## BaSrTi2O6 (I4mm), (001) surface, another cut
r2SCAN results
remark: may be polar
surface energy σ: 1.32 J/m^2

## K$_2$Cs(11-22) surface (P6$_3$/mmc, No. 194)
r²SCAN+rVV10 results
surface energy σ: 0.12 J/m^2

## CeIr3 (R-3m), (01-12) surface
r2SCAN results
surface energy σ: 2.05 J/m^2

## SnGa$_2$MgN$_4$(110) surface (I-4, No. 82)
r2SCAN results
surface energy σ: 2.15 J/m^2

## Al$_3$GeCN$_3$(011) surface (Pm, No. 6)
r2SCAN results
remark: may be polar
surface energy σ: 2.46 J/m^2

## palmierite-type strontium orthovanadate(11-20) surface
r2SCAN results
surface energy σ: 0.79 J/m^2

## AgIn$_8$P$_7$F$_{48}$(100) surface (P1, No. 1)
r2SCAN results
surface energy σ: 0.08 J/m^2

## HfRh2Au (P4/mmm), (111) surface
r2SCAN results
surface energy σ: 2.06 J/m^2

## Zr5BBi3 (P63/mcm), (11-20) surface
r2SCAN results
surface energy σ: 1.03 J/m^2

## WZn$_8$Te$_7$O$_{32}$(10-1) surface (C2, No. 5)
r2SCAN results
surface energy σ: 1.01 J/m^2

## CdSiSb$_2$(101) surface (I-42d, No. 122)
r²SCAN+rVV10 results
surface energy σ: 0.65 J/m^2

## olivine-type MgCaGeO$_4$(201) surface
r2SCAN results
surface energy σ: 1.23 J/m^2

## Zn$_4$CdTe$_4$Se(152) surface (Imm2, No. 44)
r²SCAN+rVV10 results
surface energy σ: 0.45 J/m^2

## Rb$_2$SbBr$_5$(312) surface (I4mm, No. 107)
r²SCAN+rVV10 results
surface energy σ: 0.18 J/m^2

## Ni$_3$CuO$_4$(201) surface (Cmmm, No. 65)
r²SCAN+U+rVV10 results
surface energy σ: 1.38 J/m^2

## Cu$_2$Li(331) surface (Fd-3m, No. 227)
r2SCAN results
surface energy σ: 1.27 J/m^2

## niobium indium carbide MAX phase(10-12) surface
r2SCAN results
surface energy σ: 2.06 J/m^2

## SnAg$_2$Te$_3$(010) surface (Cc, No. 9)
r2SCAN results
surface energy σ: 0.30 J/m^2

## La$_2$SbTe$_3$(001) surface (P-4m2, No. 115)
r²SCAN+rVV10 results
surface energy σ: 0.49 J/m^2

## PbKP(0001) surface (P6$_3$mc, No. 186)
r²SCAN+rVV10 results
remark: may be polar
surface energy σ: 0.58 J/m^2

## ditantalum silicide(001) surface (Fddd, No. 70)
r2SCAN results
surface energy σ: 3.08 J/m^2

## potassium tetrafluorocuprate(II) (Cmce, No. 64), (010) surface plane
r²SCAN+U+rVV10 results
surface energy σ: 0.42 J/m^2

## Ga$_{20}$La$_{12}$O$_{47}$Te(-111) surface (P1, No. 1)
r2SCAN results
surface energy σ: 1.10 J/m^2

## GaCdSbTe(11-20) surface (R3m, No. 160)
r2SCAN results
surface energy σ: 0.36 J/m^2